SrCo2GeP (I4mm), (100) surface, 7.5 Å film by r2SCAN => specific surface energy 1.42 J/m²
MgSe2 (C2/m), (010) surface, 8.9 Å film by MS0 (remark: doubtful) => specific surface energy 0.48 J/m²
(110)-oriented Sc2InAlN4 surface (P4mm), 6.7 Å film by HSE06 => specific surface energy 0.97 J/m²
Ti3Nb2Al2 (R-3m), (10-11) surface, 7.6 Å film by SCAN+rVV10 => specific surface energy 2.51 J/m²
(100)-oriented Hf2Ir surface (I4/mmm), 6.5 Å film by r2SCAN => specific surface energy 2.53 J/m²
Pt2Cu (Cmcm), (001) surface, 5.8 Å film by r²SCAN+SOC => specific surface energy 2.13 J/m²
(100)-oriented YGeS surface (P4/nmm), 11.2 Å film by LDA (remark: doubtful: it includes the strain energy of another functional's geometry) => specific surface energy 1.37 J/m²
CrSbS3 (chromium antimony trisulfide) (Pnma), (001)-oriented surface, 12.5 Å film by r²SCAN+rVV10 => specific surface energy 0.31 J/m²
(110)-oriented YHf4Ru5 surface (P4/mmm), 6.9 Å film by HSE06 (remark: doubtful: it includes the strain energy of another functional's geometry) => specific surface energy 2.55 J/m²
(110)-oriented Co2CuAl2 surface (I4/mmm), 8.0 Å film by PBEsol => specific surface energy 1.77 J/m²
(10-10)-oriented CaSb surface (P63/mmc), 12.3 Å film by MS-PBEl (remark: doubtful: the cells may differ in a second way, such as a distortion that only some of them made, so their differences needn't come from the stated change) => specific surface energy 0.41 J/m²
(110)-oriented ZrIrPdAl surface (F-43m), 6.7 Å film by r²SCAN+rVV10 (remark: doubtful: it includes the strain energy of another functional's geometry) => specific surface energy 1.84 J/m²
BaAgSi (Immm), (100) surface, 4.5 Å film by PBEsol => specific surface energy 0.77 J/m²
Pb2O3 (P21/c), (001) surface, 7.2 Å film by MACE-MPA-0 (machine-learned potential) => specific surface energy 0.63 J/m²
(110)-oriented Nb5CrMn4 surface (P4/mmm), 8.6 Å film by PET-OMat-S (machine-learned potential) => specific surface energy 2.39 J/m²
Pd2CuIn (P3m1), (11-20) surface, 8.7 Å film by PET-MAD-S 1.6 (machine-learned potential) => specific surface energy 0.67 J/m²